Simulation summary

2L AlSe with parallel GaSe-type layers, sliding AbbA BccB → AbbA CaaC, sites lettered from the bottom, anions in capitals
functional: LDA
remark: not checked against measurements
C11 (2D, monolayer): 77.4 N/m
C12 (2D, monolayer): 19.1 N/m